r²SCAN+rVV10 run on wurtzite AlN co-doped with Li (4.17% of cation sites) and Ta (4.17% of cation sites), cell and ions relaxed to zero stress, single Al44Li2Ta2N48 SQS cell (remark: this method missed its lab check) finished: ε∞ (E ⊥ c) = 4.38, high-frequency dielectric constant parallel to the c axis = 4.64
r²SCAN-D4//ωB97X-D3(BJ) run on gas-phase dissociative electron attachment e⁻ + tBu-amd → CH3CNC(CH3)3⁻ + NtBu, parent molecule: the neutral radical of the N,N'-di-tert-butylacetamidinato ligand (remark: not checked against measurements) finished: thermodynamic threshold (T = 0 K) = 2.53 eV
r²SCAN+rVV10 run on bare Si(100) in the p(2×2) buckled-dimer reconstruction, reaction GeH4 → GeH3* + H*, surface cell area 1.18 nm² finished: final-state (FS) bond length of the new Ge–Si bond = 2.38 Å, final-state (FS) bond length of the new H–Si bond = 1.49 Å
HSE06 run on near-interfacial V_O in an amorphous Al2O3/InGaZn4O7 bilayer, both layers amorphous, with the Fermi level at the a-InGaZn4O7 VBM and O2 molecules as reference state, 0.1 Å into a-Al2O3 from interface 1, bonds to 2 aluminum and 2 zinc (remark: one site in one model; not checked against measurements) finished: formation energy for a defect charge of +1 = 2.75 eV
LDA run on vacancy-compensated Ba-doped Pca2₁ HfO2, Ba on 3.12% of cation sites and vacancies on 1.56% of O sites, (001) layer, +1% biaxial strain, one quasi-random Hf31BaO63 structure, lowest polarization-inversion path found with no constraint on the path, 32 formula units (remark: not checked against measurements; the path passes a structure below both polar states) finished: ΔE_sw (switching barrier) = 31.8 meV per formula unit
RPBE//rev-vdW-DF2 run on surface reaction SiClF3_ads → SiF3_ads + Cl_ads on CoSi(100), Co/Si termination (remark: DFT didn't follow the whole path) finished: energy of the activated complex relative to the reactant in the gas phase = 0.77 eV
r²SCAN+rVV10 run on Cl-adsorbed Pt(111) (θ = 3.7 Cl/nm², initially adsorbate-free surface), 0.80 nm² supercell (remark: from a provisional projection; r2SCAN+rVV10's magnetism here may be an artefact) finished: mean ICOHP per Cl-Pt bond, added Cl with 2 Pt neighbors = -2.12 eV, mean chlorine–platinum bond order (ICOBI) for added chlorine bound to 2 Pt = 0.32
HSE06 + Boltzmann transport with a constant relaxation time run on ThCr2Si2-type Pd2SrSb2 [I4/mmm, no. 139], r2SCAN lattice parameters and atomic positions (remark: the same calculation in r2SCAN missed its lab check on Hall coefficients for a constant mean free path) finished: normal Hall coefficient at 295 K (low field along a, negative for n-type conduction) = 1.29 ×10⁻¹⁰ m³/C, 295 K low-field ordinary Hall coefficient (B along c, electrons negative, holes positive) = -0.771 ×10⁻¹⁰ m³/C, ordinary R_H at 295 K (low-field limit, directional average, negative if electron-like) = 0.606 ×10⁻¹⁰ m³/C